Simulation summary

When TaZrSi (P-62m) (same cell size and shape as ZrMoSi) is calculated with LDA, the theoretical band gap is 0.0 eV. We ran HSE06 on sodium disulfide (P-6m2) and found that its theoretical band gap is 1.9 eV. When IrPS (P2_13) is calculated with HSE06, the theoretical band gap is 2.7 eV. When Ca2PtAu (P4/mmm) is calculated with HSE06, the theoretical band gap is 0.0 eV. We ran LDA (VWN) on TlNa2KBr4 (P2/m) and found that its theoretical band gap is 3.2 eV. When AgAl4LaS8 (R3m) is calculated with LC-ωPBE, the theoretical band gap is 7.5 eV. When ZrLaSi3 (P6_3/mmc) (same cell size and shape as LaTaSi3) is calculated with HSE06, the theoretical band gap is 0.0 eV. We ran r2SCANh+SOC on Hg2Zn3CdS5Se (Cm) (+1.2% (001) biaxial strain) and found that its theoretical band gap is 1.4 eV. When Cs2AsBr5 (I4mm) is calculated with r2SCAN+D3(BJ), the theoretical band gap is 2.8 eV. We ran HSE06+D3 on palladium dioxide (R-3m) (same cell size and shape as NiO2) and found that its theoretical band gap is 3.0 eV. When Au3Ag3Pt2 (Fmmm) is calculated with HSE12, the theoretical band gap is 0.0 eV. We ran HSE06 on Co2SiGe2 (P-3m1) and found that its theoretical band gap is 0.0 eV.